Formula; Symmetry; System; Method; Result
YRuGa₃; Pm3̄m; inner-shell 3d electrons of Y atoms, reference: yttrium, in space group 194; r2SCAN meta-GGA; "binding energy from the Fermi level 155.66 eV; binding energy shift -0.14 eV; initial state part of the shift -0.54 eV; screening part of the shift 0.40 eV"
BaAu₂SiSe₃S; P1; at 600 kelvin; r2SCAN+rVV10; "lattice thermal conductivity within one 100 nm grain (a) 0.73 W/(m K); lattice thermal conductivity within one 100 nm grain (b) 0.43 W/(m K); lattice thermal conductivity within one 100 nm grain (c) 0.46 W/(m K)"